Simulation summary

formula	symmetry	theory	remark	enthalpy of mixing ΔH_mix from the C2/m end members NbCl3Br and TaCl3Br [meV per atom]
TaNbCl6Br2	C2	OFR2	doubtful: it includes the strain energy of another functional's geometry	-2.477